Ga3Cm(BO3)4 (R32)
functional: r2SCAN
mean Bader charge on gallium atoms: 2.09 e
average Bader charge of Cm: 2.22 e
mean Bader charge on boron atoms: 2.43 e
mean Bader charge on oxygen atoms: -1.52 e

ZrZnGa2 (P4/mmm)
functional: r2SCAN
G: 73.9 GPa
modulus of elasticity in tension: 182 GPa
Poisson's ratio σ: 0.23
crystal density: 7.44 g/cm^3
inverse volume compressibility: 112 GPa
elastic anisotropy (universal index): 0.02

FeF2 (C2/m)
functional: r²SCAN+U
mean Bader charge on iron atoms: 1.60 e
mean Bader charge on fluorine atoms: -0.80 e

CaAc2B10O19 (C2)
functional: r2SCAN
ΔEf: -2.94 eV per atom